compound; space group; case; method; result
InGaPSb; R3m; -1.5% biaxial strain in the (0001) plane, other dimensions held; DFT-PBEsol; lowest Γ-point phonon frequency excluding acoustic modes (imaginary reported as negative) 27.16 cm-1
ordered In₀.₄Al₀.₆P₀.₄As₀.₆; R3m; -; DFT-r2SCAN; lowest Γ-point phonon frequency excluding acoustic modes (imaginary reported as negative) 42.24 cm-1
Al3GaO6; Cm; -3% biaxial strain in the (010) plane; PET-MAD-S 1.6 (machine-learned potential); lowest Γ-point phonon frequency excluding acoustic modes (imaginary reported as negative) 161.7 cm-1
ordered AlAs₀.₅Sb₀.₅; P4̄m2; +2% [110] uniaxial strain; DFT-PBE; lowest Γ-point phonon frequency excluding acoustic modes (imaginary reported as negative) 80.82 cm-1
SnCSi; C2/m; -; DFT (LDA); lowest Γ-point phonon frequency excluding acoustic modes (imaginary reported as negative) 116.5 cm-1
anatase TiO2; I41/amd; -1% biaxial strain in the (100) plane; DFT-r2SCAN; lowest Γ-point phonon frequency excluding acoustic modes (imaginary reported as negative) 131.0 cm-1
CdPSe₃; -; 2D slab, ε_biax = +2% in plane; DFT-PBEsol; lowest Γ-point phonon frequency excluding acoustic modes (imaginary reported as negative) 11.43 cm-1
AuScCl₄; C2/m; -; PET-MAD-S 1.6+D3(BJ) (machine-learned potential); lowest Γ-point phonon frequency excluding acoustic modes (imaginary reported as negative) -113.0 cm-1
RbLaAl₂Ge₂; Pmm2; -; PET-MAD-S 1.6 (machine-learned potential); lowest Γ-point phonon frequency excluding acoustic modes (imaginary reported as negative) 52.57 cm-1
Rb2PtCl4; P4/mmm; -; DFT-PBEsol; "lowest Γ-point phonon frequency excluding acoustic modes (imaginary reported as negative) 63.66 cm-1; mean high-frequency relative permittivity 2.749; orientationally averaged refractive index in the long-wavelength limit 1.658"
ZrSiO₄; Cmmm; at 6 GPa; DFT-PBEsol; lowest Γ-point phonon frequency excluding acoustic modes (imaginary reported as negative) 110.5 cm-1
Sc₂SeTe₂; -; 2D slab; DFT-PBE; lowest Γ-point phonon frequency excluding acoustic modes (imaginary reported as negative) 50.33 cm-1